Crystal & Space group & System & Functional & Net spin moment of the cell [μB] & Largest spin moment on one atom [μB] \\
\hline
tetragonal LiBrF$_4$ & I$\bar{4}$, #82 & $\mathrm{V_{F}}$[0], 48-atom cell & DFT (PBEsol) & 1 & 0.323 \\